First-principles data

Compound, Symmetry, Case, Method, Result
HfTi3O8, No. 65, +1% uniaxial strain along [100], PET-OMAD-S (machine-learned potential), V/N 10.9 Å³/atom
Zn2HfSiO6, R3, -, DFT-PBEsol, crystal density 7.096 g/cc; nearest-neighbor distance averaged over all atoms 1.878 Å; length of lattice vector a 5.096 Å; c 13.52 Å; mean distance d_avg of the 6 nearest atoms from the Hf site 2.086 Å